DFT results

Compound, Symmetry, Method, Mass per unit volume [g/cm^3], avg. NN distance r_NN [Å], Length of lattice vector a [Å], Length of lattice vector c [Å], Average distance from the In site to its 12 nearest neighbors [Å]
Ta4GaInC2, P-6m2, r²SCAN, 13.05, 2.361, 3.127, 14.01, 3.074